DFT results

When V_N in zinc blende boron nitride (charge +2, spin 1/2, about Td symmetry, nucleus: B with 4 N at 1.55 to 1.57 Å, 2.57 Å from the atom with the most spin, mean of 12 alike) is calculated with hybrid DFT (HSE06) (remark: the sign means little, as η is near 1), the ¹¹B quadrupolar coupling constant CQ is 0.36 MHz and the electric field gradient asymmetry parameter is 0.96.